First-principles data

As1 Pt1 Sr1 (space group P6$_{3}$/mmc), (11$\bar{2}$0) facet, 6.4 Å thick layer / GGA-PBE / average DOS within approximately ±0.4 eV of the Fermi level: 0.884 states/eV per atom
Co2 Mo2 Ni1 (space group I4/mmm), Ga atom occupying a Co lattice site, 1 out of 10 / GGA-PBEsol / average DOS within approximately ±0.4 eV of the Fermi level: 1.147 states/eV per atom / degree of spin polarisation around E$_{F}$: -38.69 % / net μ$_{spin}$ per cell: 10.21 μB / largest single-site spin moment (m$_{max}$): 1.024 μB
NbWS4 (space group P-6m2) / DFT-LDA (remark: doubtful) / average DOS within approximately ±0.4 eV of the Fermi level: 0.372 states/eV per atom
Al2 Cu1 (space group P$\bar{3}$m1), Ga atom occupying an Al lattice site, +2% (0001) biaxial strain ({111} of the parent cubic lattice), 1 out of 18 replaced / GGA-PBEsol (remark: doubtful) / average DOS within approximately ±0.4 eV of the Fermi level: 0.299 states/eV per atom
Ge1 Sn1 (space group P$\bar{3}$m1) / SCAN / average DOS within approximately ±0.4 eV of the Fermi level: 0.070 states/eV per atom
rock-salt TaC, neutral C vacancy defect, 32-atom simulation cell / r2SCAN meta-GGA / average DOS within approximately ±0.4 eV of the Fermi level: 0.305 states/eV per atom
Fe1 Nb1 Se4 (space group P$\bar{6}$m2), neutral Nb vacancy defect, 24-atom simulation cell / rev-vdW-DF2 / average DOS within approximately ±0.4 eV of the Fermi level: 0.564 states/eV per atom / degree of spin polarisation around E$_{F}$: -11.91 % / net μ$_{spin}$ per cell: 5.719 μB / largest single-site spin moment (m$_{max}$): 1.666 μB
Ga2SbBi (space group R3m) / GGA-PBE / average DOS within approximately ±0.4 eV of the Fermi level: 0.096 states/eV per atom
Nb3 Se8 Ta1 (space group P2/m), neutral Se vacancy defect (site 4 of 4), 24-atom simulation cell / GGA-PBEsol / average DOS within approximately ±0.4 eV of the Fermi level: 0.639 states/eV per atom
SnTe2 (space group I41/amd), neutral Cu interstitial, 24-atom cell / r2SCAN+SOC / average DOS within approximately ±0.4 eV of the Fermi level: 0.511 states/eV per atom
N5 Ta4 (space group I4/m) / TPSS / average DOS within approximately ±0.4 eV of the Fermi level: 0.197 states/eV per atom
Nb4NiSi (space group P4/mcc), Pt substituting for Ni, 1 in 4 / RPBE / average DOS within approximately ±0.4 eV of the Fermi level: 0.852 states/eV per atom
AuInSe2 (space group R3m), neutral Au vacancy, 28-atom cell / GGA-PBEsol (remark: doubtful: the average over energy may be far from the value at the Fermi level itself, and can even change the other way) / average DOS within approximately ±0.4 eV of the Fermi level: 0.214 states/eV per atom
diamond-cubic Ge, substitutional Sn atom, 1 out of 32 / r2SCAN meta-GGA / average DOS within approximately ±0.4 eV of the Fermi level: 0.019 states/eV per atom
B11 TiAu (space group P4/nmm), Nb atom occupying a Ti lattice site, 1 out of 16 / GGA-PBE / average DOS within approximately ±0.4 eV of the Fermi level: 0.626 states/eV per atom
Hf1 N3 Ti1 Zr1 (space group P3m1) / GGA-PBE / average DOS within approximately ±0.4 eV of the Fermi level: 0.333 states/eV per atom